First-principles data

CsSe<sub>5</sub>TiU [Pmma, No. 51]
functional: r2SCAN+rVV10
spin polarization P of the electric current: -41 %